DFT results

r²SCAN run on monoclinic VCrCo2Si2 in P2_1/m, (112) surface finished: surface energy γ = 2.3 J/m2
r²SCAN run on Sr2Mg3ZnP4 in Pm, (201) surface finished: surface energy γ = 0.6 J/m2
r²SCAN run on rhombohedral LaYO3 in R-3, (10-14) surface finished: surface energy γ = 1.1 J/m2
r²SCAN run on L21 Co2FeIn, (100) surface finished: surface energy γ = 1.4 J/m2